Computed values

With r²SCAN, we obtain for Ti substituting for Al at the (111) coherent twin boundary in ScAl3 in Pm-3m, No. 221 (remark: not checked against measurements) a segregation energy at the site closest to the fault plane (negative = bound) of -0.042 eV, an E_seg at the most stable site near the fault, negative for binding of -0.073 eV and a change in fault energy per 1% of sites, estimated for a dilute random solid solution of -4.7 mJ/m².
Calculations on the reaction HCl(g) → Cl(surface) + 1/2 H2(g) on Cl/Cu(110) with 11.2 Cl atoms nm⁻² adsorbed on the originally clean surface (0.72 nm^2 surface supercell) with rev-vdW-DF2//r2SCAN+rVV10 (remark: r2SCAN+rVV10 missed its lab check; a rebuilt layer, which a real surface needn't reach) yield a mean ΔE_rxn from zero up to this coverage of -0.82 eV.
With a collision-limit estimate on ωB97M(2)//PBE0-D3(BJ), we obtain for the gas-phase reaction ZnI2 → ZnI + I (remark: not checked against measurements) a log10 of the upper-bound first-order rate constant (s⁻¹) in the high-pressure limit at 200 °C of -17.7, a log10 of the upper-bound first-order rate constant (s⁻¹) in the high-pressure limit at 300 °C of -11.6 and a log10 of the upper-bound first-order rate constant (s⁻¹) in the high-pressure limit at 400 °C of -7.4.
Calculations on one silicon atom incorporated on the nickel sublattice of NiAl at 4.2 Å below the Al/Ni-terminated (110) face with RPBE on rescaled rev-vdW-DF2 geometries (remark: the same calculation in rev-vdW-DF2 missed its lab check on pure metals) yield a Si-on-Ni substitutional formation energy E_form with chemical potentials from the elemental solids (Ni ferromagnetic) of 2.06 eV.
With RPBE//rev-vdW-DF2, we obtain for the reaction 2 NH* → NH2* + N* on N/Ti-terminated TiN(100) (remark: not checked against measurements) an energy of reaction with all species adsorbed separately of 0.64 eV.
With DD-PBE0 on HSE06 geometries, we obtain for the V_{O}-H_{i} complex in m-HfO2 (charge -2, spin 1/2, on the O site with 4 Hf at a mean 2.20 Å, about C1 symmetry, nucleus: H with 3 Hf at 1.96 to 2.49 Å and 1 O at 2.21 Å, part of the defect, 3.56 Å from the atom with the most spin) a ¹H isotropic hyperfine coupling constant of 3.21 MHz, a ¹H anisotropic hyperfine constant b (A∥ = a + 2b) of 2.12 MHz and a ∫(ρ↑ − ρ↓) dV over the atom's Voronoi cell of 0.015 electrons.
With r2SCAN molecular dynamics, we obtain for one impact of a neutral 6.8 eV Xe atom on clean Pt(111) (approach at 45° from perpendicular, extrapolated incoming path passing two first-layer Pt atoms at 1.69 and 0.41 Å, target temperature 0 K, depth increasing inward from the highest host atom) (remark: one trajectory, not a mean) a projectile kinetic energy at 109.1 fs of 4.08 eV, a projectile kinetic energy at 135.6 fs of 4.20 eV, a projectile kinetic energy at 187.1 fs of 4.63 eV, a projectile kinetic energy at 236.4 fs of 4.74 eV, a projectile kinetic energy at 285.7 fs of 4.72 eV and a projectile kinetic energy at 335.2 fs of 4.67 eV.
Calculations on vacant O site near the boundary between non-crystalline HfO2 and non-crystalline Al2O3 (0.1 Å into the amorphous Al2O3 from interface 1, total charge 0, reaction: the O vacancy + H2 → 2 H on its cations) with r2SCAN+rVV10 (remark: one path at one site in one model; not checked against measurements) yield an IS energy referenced to the separated reactants, neutral site and gas-phase H2 of -0.38 eV and an energy change from the isolated neutral site and gaseous H2 to the final state of -1.55 eV.
Calculations on a free-standing 0.68 nm thick (100) film of Mo3Al in Pm-3n (5 atomic layers, both faces Al/Mo-terminated, 300 K, current along the less conductive in-plane <100> axis) with PBEsol + non-self-consistent spin-orbit coupling on rescaled r2SCAN geometries (remark: not checked against measurements; functionals differ widely on its moments) yield a width-normalized ballistic conductance at ΔE_F = -0.2 eV of 6.06 G₀/nm, a width-normalized ballistic conductance at ΔE_F = -0.1 eV of 5.61 G₀/nm, a width-normalized ballistic conductance at ΔE_F = +0.1 eV of 5.40 G₀/nm and a width-normalized ballistic conductance at ΔE_F = +0.2 eV of 5.54 G₀/nm.
Calculations on SiBrCl3 adsorbed on Si-terminated NbSi2(10-12) with RPBE//rev-vdW-DF2 (remark: the same calculation in rev-vdW-DF2 missed its lab check) yield an adsorption energy (negative values indicate binding) of 0.23 eV and a ΔE_form (ref. HCl(g), SiH4(g), HBr(g), H2(g)) of -2.48 eV.
Calculations on Mn5Si3-type Zr5Si3 in P63/mcm with rev-vdW-DF2 yield a formation energy of -0.82 eV atom⁻¹. As measured, it has a formation enthalpy of -137.6 kcal/mol (298 K).
Calculations on O_i defect in amorphous Ga-Zn oxide, cation ratio Ga:Zn = 1:2 (local structure when q = 0: peroxide unit, one O bound to Ga/Zn/Zn at 1.95/2.07/2.25 Å, the other to Zn/Zn at 2.07/2.09 Å) with HISS (remark: a learned potential made the glass; not checked against measurements, and a related check on crystals missed; one site in one model) yield a (2−/0) level's depth below the conduction band minimum of 2.01 eV and a (2−/0) level relative to the valence band maximum of 1.66 eV.